Within HSE06, HgPbZnCdS4 (space group Cm) is found to have a formation energy of -0.5 eV atom⁻¹.

Within MACE-MPA-0+D3(BJ) (machine-learned potential), C13H10N4O5 (space group C2) is found to have a formation energy of -0.3 eV atom⁻¹.

Within PET-MAD-S 1.6 (machine-learned potential), Sc3VC2P2 (space group P-3m1) is found to have a formation energy of -0.9 eV atom⁻¹.

Lu2Co3NiSi4 (space group Ibam) (Ibam chemical order, 25% hetero-pairs) was studied in PET-OMat-S (machine-learned potential), where its formation energy equals -0.8 eV atom⁻¹.